Calculated properties

Crystal	Space group	System	Method	Isomeric shift of the ⁵⁷Fe Mössbauer line [mm/s]
Fe3 Si1	Pm-3m	element: Fe	r2SCAN, calibrated	0.15